Calculations on gaseous Fe(CO)4(OH2) (name: aquatetracarbonyliron) with G0W0@ωB97X-D3(BJ)//ωB97X-D3(BJ) (remark: not checked against measurements) yield an IE of occupied level 7, numbered from the top with degenerate levels merged of 16.0 eV, an IE of occupied level 8, numbered from the top with degenerate levels merged of 16.3 eV, an IE of occupied level 9, numbered from the top with degenerate levels merged of 17.0 eV, an IE of occupied level 10, numbered from the top with degenerate levels merged of 18.5 eV, an IE of occupied level 11, numbered from the top with degenerate levels merged of 19.3 eV and an IE of occupied level 12, numbered from the top with degenerate levels merged of 20.6 eV.